First-principles data

Ti diffusion along the coincidence interface of Rh(111) with Ti-terminated TiN(111), 16:13 surface unit cells, twist angle 13.9°, in-plane strain in TiN of -0.4% and -0.4% / r²SCAN (remark: this method missed its lab check; an idealized interface; metastable, as the host can rebuild around the defect) / energy of the pair of substitutional Ti and a vacancy on Rh sites above the most stable state of Ti there: 1.28 eV
uncoated GaN(10-10) substrate, ordered monolayer of the carboxylic acid C12H24O2 (R-COOH → RCOO* + H*, R = undecyl, H* on a surface anion), 2.43 molecules/nm², 2 per cell / BEEF-vdW on rev-vdW-DF2 geometries (remark: this kind of calculation missed its lab check; such changes were mostly too negative) / change in work function on coating (the step in the vacuum level, with no band bending): -0.98 eV
corundum (Al2O3), (Zr_Al–C_O) defect complex, charge +1, atom: Zr with 5 O at 1.98 to 2.22 Å and 1 C at 2.16 Å, part of the defect / PBEsol ΔSCF on r2SCAN geometries (remark: such values missed their lab check, which had only other elements) / core-level Zr 3d binding-energy shift (relative to Zr on Al's site at charge +1): -1.09 eV
(100)-oriented Si0.5Ge0.5 with a 2×1 surface whose dimer atoms each carry one H, etch step Cl2(g) → Cl (on a further Ge) + Cl (on a further Si), with the surface's Ge-Si parted (the first reaction of Cl2 near the Si-Ge dimer bond of (*GeH)(*Si)2SiH), at a site with one Si that starts bonded to H at 1.49, Si at 2.35, Si at 2.36 and Ge at 2.46 Å, 1.22 nm² cell / r2SCAN+rVV10 (remark: one random arrangement of the alloy) / change in the cell's outward dipole (at the transition state, from the surface before the step): -0.58 e Å / Hirshfeld charge of the reacting Si atom (at the transition state): 0.07 e / change in the cell's outward dipole (with the products adsorbed, from the surface before the step): -0.27 e Å